Crystal; Case; Functional; Remark; Segregation energy from the same sort of site in bulk CoSi2 (negative if bound) (most stable site) [eV]
interstitial B at the Σ5 (310)[001] symmetric tilt grain boundary in fluorite CoSi2; solute concentration per unit boundary area: 1.12 nm⁻²; DFT-r2SCAN; "not checked against measurements; a lower structure may exist"; -1.08